DFT results

r²SCAN+SOC predicts that tetragonal LiTlHg2S4 (space group #121) has a spin-orbit-induced spin splitting in the valence band of 7 meV, a spin-splitting coefficient αVB of 0.29 eV Å and a conduction-band spin splitting of 0.00 meV.